Simulation summary

When Y2Co2RhSn (C2/m) (on the lattice of Y2Co2RhGe) is calculated with DFT (r2SCAN), the calculated bandgap is 0.00 eV.

When LaHf2NbO8 (I-4) is calculated with hybrid DFT (HSE06), the calculated bandgap is 5.15 eV.

We ran hybrid DFT (HSE06) on LaSCl (Pnma, orthorhombic) and found that its calculated bandgap is 2.70 eV.

When Ba4N2HI (R-3m) is calculated with r²SCANh, the calculated bandgap is 1.95 eV.

We ran hybrid DFT (HSE06) on ScPt2Cd (I-4m2) (on the lattice of ScPt2In) and found that its calculated bandgap is 0.00 eV.

When BeZn₄Se₃Te₂ (Imm2, orthorhombic) is calculated with hybrid DFT (HSE06), the calculated bandgap is 2.23 eV.

We ran DFT (LDA) on SiGe (P-6m2) and found that its calculated bandgap is 0.24 eV. Measurements on Si0.5Ge0.5 (alloy, amorphous) find an optical gap of 1.45 eV (film, hydrogenated a-Si,Ge:H, about 50 at.% Ge, glow discharge, Tauc plot).

When LuScNb₂O₈ (Cm, monoclinic) is calculated with TPSSh, the calculated bandgap is 4.35 eV.

When In2NiCu (P4/mmm) (on the lattice of Mg2NiCu) is calculated with HSEsol, the calculated bandgap is 0.00 eV.

When Zn₃Ag (P-6m2, hexagonal) (with the lattice vectors of Au₃Ag) is calculated with hybrid DFT (HSE06), the calculated bandgap is 0.00 eV. Measurements on unstrained Ag0.25Zn0.75 (alloy, P63/mmc) find a band gap of 0 eV (a metal, no gap).

When ordered Hg₀.₄Zn₀.₆S₀.₂Se₀.₈ (R3m, rhombohedral) (under biaxial strain of +3.6% in the (11-20) plane, other dimensions fixed) is calculated with DFT (r2SCAN) (remark: doubtful: the gap is so narrow that the bands may be crossed or inverted), the calculated bandgap is 0.06 eV.

We ran evGW@r²SCAN on RbIn₂ClBr₂ (I4/mmm, tetragonal) and found that its calculated bandgap is 3.25 eV.